low-density amorphous InGaZnO4 (5.53 g/cm³), O atom (neighbours In at 2.15 Å (which has 5 O), In at 2.21 Å (5 O), In at 2.28 Å (5 O), In at 2.28 Å (5 O)), pristine structure from quench run 8, 1 eV line broadening, absolute energy scale set by the measured peak of ZnO by r2SCAN with half a core hole (remark: such values missed their lab check; a learned potential made the glass) → O K-edge absorption onset at a cross section of 0.25 Mb 531.08 eV, center of gravity of the O K-edge absorption from 528 to 548 eV 538.42 eV, E_peak (O K-edge XAS, peak 1 of 4) 533.0 eV, O K-edge absorption peak energy (2nd of 4 peaks) 536.6 eV, O K-edge XANES peak position (peak 3 of 4) 538.0 eV, position of the 4th of 4 absorption peaks at the O K edge 542.6 eV